Calculated properties

With optB88-vdW, we obtain for MoGeSi (C2/c, No. 15) a density of states within about 0.2 eV of the Fermi level of 0.130 states/eV per atom.
Calculations on In3Hg2Na3Te8 (P-4, No. 81) (at 1.5 GPa) with DFT-r2SCAN (remark: without LO-TO splitting) yield a highest zone-center phonon frequency of 202 cm⁻¹.
With DFT (LDA), we obtain for InNi3 (Pm-3m, No. 221) (+2% uniaxial strain along [110]) a volume of 12.2 Å³ per atom.
Calculations on Rb2NaRhF6 (Fm-3m) (on the lattice of K2NaRhF6) with DFT (LDA) (remark: doubtful) yield a hole mass (harmonic mean over directions) of 5.609 m_e.
Calculations on Mn3Fe2NiAl6 (Cmmm) with DFT-PBEsol yield an energy of mixing from MnFeAl2 and MnNiAl2 in the P4/mmm structure of -14.78 meV/atom, a Poisson's ratio (Hill average) of 0.227, a longitudinal speed of sound in a polycrystal of 7.416 km/s, a transverse speed of sound in a polycrystal of 4.407 km/s and an elastic Debye temperature of 634.5 K.
With r2SCAN+SOC, we obtain for TaTiW2 (P2/m) a density of states within about 0.2 eV of the Fermi level of 1.042 states/eV per atom and a mean Fermi velocity of 3.863 10⁵ m/s.
Calculations on NbAg3Se4 (P-43m, No. 215) with DFT-PBEsol yield a bulk modulus of 26 GPa.
Calculations on fluorite calcium fluoride with WC yield a calculated band gap of 7.27 eV. Measurements on CaF2 (Fm-3m) find a band gap of 12.0 eV (298 K).